[HSE06] Mg₄Ir₂GeSi in P6̄m2, Sb_Ge, substituted fraction x = 1/4: DOS near EF (about ±0.4 eV) = 0.179 states/eV per atom
[PBEsol] Cu₄Mg₂SiGeSe₇S in Pm: reciprocal of the direction-averaged inverse hole effective mass = 0.250 m0, Cu₄Mg₂SiGeS₈–Cu₄Mg₂SiGeSe₈ mixing energy (Amm2 endmembers as reference) = 0.393 meV/atom
[r²SCAN] Pb₂HgS₃ in C2/m: CBM effective mass = 0.20 m0
[r²SCAN] Cd₇HgS₂Se₆ in P3m1, V_S⁰ (next to 4 Cd), 32-site supercell: average outward relaxation of the first-neighbor shell around the defect = -0.315 angstrom, max. displacement of host atoms = 0.773 angstrom
[DD-RSH-CAM] RbLiCdS₂ in I4̄m2, Li_Cd⁰, 25-site supercell (remark: doubtful: the moment doesn't fit the electron count, so bands are partly filled on this k-mesh): theoretical max. energy gap near EF = 3.563 eV, theoretical HOMO-LUMO gap = 0.000 eV, net spin magnetic moment per cell = 0.750 μ_B, maximum site-projected spin moment = 0.077 μ_B
[vdW-DF3-opt2] (001)-oriented MgCo₄Ge₆ surface in I4̄2m, slab thickness = 4.3 Å: E_vac − EF = 5.09 eV
[vdW-DF-cx] BAl3N2As2 in Cm: DOS near EF (about ±0.4 eV) = 0.048 states/eV per atom
[PBEsol] Ir₂O₂F₃ in C2/c: theoretical band gap = 0.00 eV
[HSE06] InAl₅P₄Sb₂ in P1, Te_P (site 2 of 4), substituted fraction x = 1/12 (remark: doubtful: it includes the strain energy of another functional's geometry): substitutional energy = 1.31 eV
[LDA] MoMnGaC in P63mc, neutral Mo-on-Ga antisite, 32-atom cell, from the pure elements (remark: doubtful: it includes the strain energy of another functional's geometry): defect formation energy = 2.19 eV
[HSE06] MoB in Pnma: theoretical band gap = 0.00 eV [expt.: MoB (phase not stated): band gap 0 eV (a metal, no gap)]
[r²SCAN] ZrV₂O₇ in Pa3̄, Bi_Zr, substituted fraction x = 1/4: net spin magnetic moment per cell = 1 μ_B, maximum site-projected spin moment = 0.169 μ_B